DFT results

At the DFT (PBEsol) level, a 3-atom Al cluster on bare tetragonal W2N(001), of the β-Mo2N type (lowest flat-lying form) (remark: the surface is metastable, as it has a lower form) shows a smallest Al-Al separation within the cluster of 2.91 angstrom, a nearest-neighbour distance to surface N of 1.95 angstrom, a qB(cluster) of 2.23 e, a sum of the Hirshfeld spin moments of the cluster atoms of 0.0 μB and a cluster–substrate binding energy excluding the relaxation of the detached cluster (positive = bound) of 9.93 eV.

According to LAK on r2SCAN geometries, an O atom (bonded to 2 In and 2 Zn at 2.02 to 2.26 Å) in amorphous In-Ga-Zn-O (In:Ga:Zn = 1:1:4) (defect-free, quenched sample 1) (remark: such values missed their lab check; a learned potential made the glass) has a C_Q(¹⁷O) of 3.96 MHz.

According to r2SCAN+rVV10//rev-vdW-DF2, the reaction CF3C(O)2CHC(CF3)O* → CHC(CF3)O* + CF3C(O)O* on Rh(211) (remark: not checked against measurements; the slab's lower magnetic state isn't used) has a reaction energy relative to isolated adsorbed species, without coadsorbate interactions of -0.85 eV.

At the DFT-LDA level, indium-doped GaN, rocksalt phase, doping level 50% of cation sites (stress-free, one quasi-random Ga24In24N48 cell) (remark: the same calculation in r2SCAN+rVV10 missed its lab check) shows an energy difference from the wurtzite phase, E − E_wurtzite of 628.2 meV per formula unit.